DFT results

When the reaction MoCl5 → MoCl4* + Cl* at a full inhibitor layer of pentanenitrile (bound by BuCN → C5H8N* + ½ H2; 2.7 per nm²) on W(110) (clean surface) (surface cell area 1.48 nm², p = 10 Pa) is calculated with transition-state theory on r2SCAN+rVV10 (remark: not checked against measurements; an unconfirmed saddle; the inhibitors move aside, over an unknown barrier; the product can fall back, so it assumes a further step that takes 1 s; with estimated vibrations), the log10(net TOF / s⁻¹) at 250 °C, without competing reactions is -0.1, the log10(net TOF / s⁻¹) at 400 °C, without competing reactions is 0.0 and the log10(net TOF / s⁻¹) at 550 °C, without competing reactions is -2.0.
When the reaction C3H9Si* + H2 → C3H10Si + H* at a full inhibitor layer of chlorotrimethylsilane (bound by SiMe3Cl + H* → SiC3H9* + HCl; 2.7 per nm²) on amorphous Al2O3 with 7.2 OH per nm² (1.11 nm² cell, gas at 10 Pa) is calculated with transition-state theory on HSE06-D3(BJ)//r2SCAN+rVV10 (remark: r2SCAN+rVV10 missed its lab check on layers' densities and losses; one patch of a glass that a learned potential made; the slab has a lower form; with estimated vibrations), the log10(net TOF / s⁻¹) at 150 °C, without competing reactions is -24.9, the log10(net TOF / s⁻¹) at 250 °C, without competing reactions is -19.6, the log10(net TOF / s⁻¹) at 350 °C, without competing reactions is -16.1 and the log10(net TOF / s⁻¹) at 450 °C, without competing reactions is -13.5.
We ran transition-state theory on ωB97M-V//r2SCAN+rVV10 on the reaction O-H* + HfCp(OMe)3 → O-Hf(C5H5)(OMe)2* + MeOH (HfCp(OMe)3 = (cyclopentadienyl)trimethoxohafnium) at a full inhibitor layer of (dimethylamino)trimethylsilane (bound by SiMe3(NMe2) + H* → SiC3H9* + C2H7N; 2.8 per nm²), less one molecule per cell, on a-SiO₂ with a surface OH coverage of 4.1 per nm² (surface cell area 1.45 nm², p = 10 Pa) (remark: not checked against measurements; one patch of a glass that a learned potential made; the slab has a lower form; with estimated vibrations) and found that its log10(net TOF / s⁻¹) at 150 °C, without competing reactions is 3.4, its log10(net TOF / s⁻¹) at 250 °C, without competing reactions is 1.8 and its log10(net TOF / s⁻¹) at 350 °C, without competing reactions is 0.7.
We ran transition-state theory on optB88-vdW//r2SCAN+rVV10 on the reaction O-[C3H9Si]* + MoCl5 → O-MoCl4* + [C3H9Si]Cl at a full inhibitor layer of (dimethylamino)trimethylsilane (bound by SiMe3(NMe2) + H* → SiC3H9* + C2H7N; 3.4 per nm²), less one molecule per cell, on a-TiO₂ with a surface OH coverage of 4.1 per nm² (surface cell area 1.46 nm², p = 10 Pa) (remark: not checked against measurements; from a constrained structure, not a true saddle; one patch of a glass that a learned potential made; the separated products may be too high; the true top may be higher; with estimated vibrations) and found that its log10(net TOF / s⁻¹) at 250 °C, without competing reactions is 4.1, its log10(net TOF / s⁻¹) at 400 °C, without competing reactions is 3.8 and its log10(net TOF / s⁻¹) at 550 °C, without competing reactions is 3.1.
When the reaction Si-H* + SiH3(NSi2H6) → Si-SiH3* + disilazane on H/Si(100)-(2×1) at one H per dimer atom (surface cell area 1.18 nm², p = 10 Pa) is calculated with transition-state theory on ωB97M-V//r2SCAN+rVV10 (remark: r2SCAN+rVV10 missed its lab check on sticking probabilities), the log10(net TOF / s⁻¹) at 150 °C, without competing reactions is -17.3, the log10(net TOF / s⁻¹) at 250 °C, without competing reactions is -14.2, the log10(net TOF / s⁻¹) at 350 °C, without competing reactions is -12.0 and the log10(net TOF / s⁻¹) at 450 °C, without competing reactions is -10.5.
We ran transition-state theory on rev-vdW-DF2//r2SCAN+rVV10 on the reaction Ru(cymene)(chd) → C16H21Ru* + H* (by C-H scission; Ru(cymene)(chd) = (1,3-cyclohexadiene)(p-cymene)ruthenium) at a full inhibitor layer of acetylacetone (enol) (bound by Hacac → C5H7O2* + ½ H2; 2.5 per nm²), less one molecule per cell, on Ru(0001) (clean surface) (surface cell area 1.57 nm², p = 10 Pa) (remark: not checked against measurements; a spectator ligand has slipped on or left its metal; assumes that the H is carried off; other bonds change too; the top may be a constrained point on the way into the layer; with estimated vibrations) and found that its log10(net TOF / s⁻¹) at 150 °C, without competing reactions is -1.7, its log10(net TOF / s⁻¹) at 250 °C, without competing reactions is -1.9 and its log10(net TOF / s⁻¹) at 350 °C, without competing reactions is -2.0.
When the reaction O-H* + Zr(NMe2)4 → O-Zr(NMe2)3* + HNMe2 (Zr(NMe2)4 = tetrakis(dimethylamido)zirconium) on TiN(111), with a full layer of O in the places of the next N, and H on one O in three (0.93 nm² cell, gas at 10 Pa) is calculated with transition-state theory on rev-vdW-DF2//r2SCAN+rVV10 (remark: this method missed its lab check on sticking probabilities; a lower, reacted state exists; from a constrained structure, not a true saddle; with estimated vibrations), the log10(net TOF / s⁻¹) at 150 °C, without competing reactions is 4.2, the log10(net TOF / s⁻¹) at 250 °C, without competing reactions is 4.1, the log10(net TOF / s⁻¹) at 350 °C, without competing reactions is 4.1 and the log10(net TOF / s⁻¹) at 450 °C, without competing reactions is 4.0.
We ran transition-state theory on optB88-vdW//r2SCAN+rVV10 on the reaction AcOH → OAc* + H* (by O-H scission; AcOH = acetic acid) on amorphous MoO₃ slab with a surface OH density of 4.1 per nm², modeling the native oxide on molybdenum (surface cell area 1.46 nm², p = 10 Pa) (remark: r2SCAN+rVV10 missed its lab check on sticking probabilities; a lower path may exist; one patch of a glass that a learned potential made; the product can fall back, so it assumes a further step that takes 1 s; with estimated vibrations) and found that its log10(net TOF / s⁻¹) at 150 °C, without competing reactions is -7.7, its log10(net TOF / s⁻¹) at 250 °C, without competing reactions is -8.8, its log10(net TOF / s⁻¹) at 350 °C, without competing reactions is -9.7 and its log10(net TOF / s⁻¹) at 450 °C, without competing reactions is -10.3.
When the reaction SiH3(NiPr2) → SiH3* + NiPr2* (SiH3(NiPr2) = (diisopropylamino)silane) at a full inhibitor layer of butanethiol (bound by BuSH → C4H9S* + ½ H2; 5.9 per nm²), less one molecule per cell, on Mo(110) (clean surface) (surface cell area 1.54 nm², p = 10 Pa) is calculated with transition-state theory on optB88-vdW//r2SCAN+rVV10 (remark: not checked against measurements; from a constrained structure, not a true saddle; the final products' energy is unknown; the inhibitors move aside, over an unknown barrier; with estimated vibrations), the log10(net TOF / s⁻¹) at 150 °C, without competing reactions is -27.8, the log10(net TOF / s⁻¹) at 250 °C, without competing reactions is -22.8 and the log10(net TOF / s⁻¹) at 350 °C, without competing reactions is -19.4.
We ran transition-state theory on ωB97M-V//r2SCAN+rVV10 on the reaction N-H* + Hf(OtBu)4 → N-Hf(OtBu)3* + tBuOH (Hf(OtBu)4 = tetrakis(tert-butoxo)hafnium) at a full inhibitor layer of acetylacetone (enol) (bound by Hacac + NH2* → C5H7O2* + NH3; 3.4 per nm²), less one molecule per cell, on a-Si₃N₄ surface bearing 4.3 NH₂ groups and 4.3 NH groups per nm² (surface cell area 1.16 nm², p = 10 Pa) (remark: not checked against measurements; a higher saddle may lie on the way; crowded by its periodic images; its edge-sharing tetrahedra may be unusually reactive; one patch of a glass that a learned potential made; the slab has a lower form; with estimated vibrations) and found that its log10(net TOF / s⁻¹) at 150 °C, without competing reactions is -34.0, its log10(net TOF / s⁻¹) at 250 °C, without competing reactions is -28.9 and its log10(net TOF / s⁻¹) at 350 °C, without competing reactions is -25.3.
When the reaction Ru(tmm)(CO)3 → Ru(tmm)(CO)2* + CO* (Ru(tmm)(CO)3 = tricarbonyl(trimethylenemethane)ruthenium) at a full inhibitor layer of acetic acid (bound by AcOH → C2H3O2* + ½ H2; 6.8 per nm²), less one molecule per cell, on bare Co(0001) (1.47 nm² cell, gas at 10 Pa) is calculated with transition-state theory on rev-vdW-DF2//r2SCAN+rVV10 (remark: not checked against measurements; a spectator ligand has slipped on or left its metal; from a constrained structure, not a true saddle; other bonds change too; the inhibitors move aside, over an unknown barrier; the product can fall back, so it assumes a further step that takes 1 s; the top may be a constrained point on the way into the layer; with estimated vibrations), the log10(net TOF / s⁻¹) at 150 °C, without competing reactions is -24.4, the log10(net TOF / s⁻¹) at 250 °C, without competing reactions is -22.7 and the log10(net TOF / s⁻¹) at 350 °C, without competing reactions is -21.5.
We ran transition-state theory on optB88-vdW//r2SCAN+rVV10 on the reaction [C4H9S]* + HfCp2Cl2 → Cl* + [C4H9S]Hf(C5H5)2Cl (HfCp2Cl2 = dichlorobis(cyclopentadienyl)hafnium) at a full inhibitor layer of butanethiol (bound by BuSH → C4H9S* + ½ H2; 6.1 per nm²), less one molecule per cell, on bare Cu(111) (1.48 nm² cell, gas at 10 Pa) (remark: not checked against measurements; an inhibitor lifts off the surface, over an unknown barrier; from a constrained structure, not a true saddle; the final products' energy is unknown; with estimated vibrations) and found that its log10(net TOF / s⁻¹) at 150 °C, without competing reactions is -31.0, its log10(net TOF / s⁻¹) at 250 °C, without competing reactions is -25.3 and its log10(net TOF / s⁻¹) at 350 °C, without competing reactions is -21.4.